Computed values

compound & space group & theory & volume [Å³/atom] \\
\hline
HfMoB4 & P6/mmm, No. 191 & TM & 9.2 \\